Calculations on La4Si3 (space group I-43d) with r²SCAN+rVV10 yield a net spin moment of 0.00 μB per atom.

With HSE06 hybrid DFT, we obtain for Ca2GeO4 (space group Pnma) a net spin moment of 0.00 μB per atom.

With r²SCAN+rVV10, we obtain for ordered GeTe0.25Se0.75 (space group Pmn21) a net spin moment of 0.00 μB per atom.

With r²SCAN+rVV10, we obtain for ReSi2 (space group I4/mmm) a net spin moment of 0.00 μB per atom.

With r²SCAN+rVV10, we obtain for CdCl2 (space group I-42d) a net spin moment of 0.00 μB per atom.

Calculations on KO6Si2V (space group C2/c) with r²SCAN+U yield a net spin moment of 0.20 μB per atom.

With r²SCANh, we obtain for Cu7GeIn8S16 (space group I-4) a net spin moment of 0.00 μB per atom.

With r²SCAN+U+rVV10, we obtain for MnO5V2 (space group Cmcm) a net spin moment of 0.00 μB per atom.

Calculations on Se2Zr (space group P-3m1) with vdW-DF-cx yield a net spin moment of 0.00 μB per atom.

With r²SCAN+rVV10, we obtain for NY2Zr (space group Immm) a net spin moment of 0.00 μB per atom.

With HSE06 hybrid DFT, we obtain for LiTl2CuSe4 (space group I-4) a net spin moment of 0.00 μB per atom.

With rev-vdW-DF2, we obtain for As2Se4Si (space group R-3m) a net spin moment of 0.00 μB per atom.

With r²SCAN+rVV10, we obtain for Cl2O2Pb2Zn (space group C2/m) a net spin moment of 0.00 μB per atom.

Calculations on CaFe3O32P8Zn8 (space group P-1) with r²SCAN+U (remark: the magnetic order is undecided) yield a net spin moment of 0.23 μB per atom.

With r²SCAN+rVV10, we obtain for ordered CdTe0.25S0.75 (space group Pmn21) a net spin moment of 0.00 μB per atom.

Calculations on ordered Hg0.5Cd0.5Te0.5Se0.5 (space group R3m) with r²SCAN+rVV10 yield a net spin moment of 0.00 μB per atom.